{"formula": "orthorhombic RuGeS", "sg": "No. 31", "case": "tin-on-germanium substitution (SnGe), substituted fraction x = 1/8", "xc": "revPBE", "computed widest gap near the Fermi level [eV]": 0.607, "computed gap between filled and empty levels [eV]": 0.607}
{"formula": "trigonal W₂NbCrN₄", "sg": "No. 156", "case": "sulfur-on-nitrogen substitution (SN) (site 6 of 8), S doping level: 4.17%", "xc": "PBEsol", "density of states within about 0.4 eV of the Fermi level [states/eV per atom]": 0.450}
{"formula": "monoclinic Ga₂Al₃P₃As₂", "sg": "No. 8", "xc": "HSE06@PBE", "computed band gap [eV]": 2.11}
{"formula": "(001) rocksalt zirconium nitride surface", "case": "d_slab = 4.6 Å", "xc": "WC", "remark": "doubtful: it includes the strain energy of another functional's geometry", "surface energy [J/m2]": 1.65}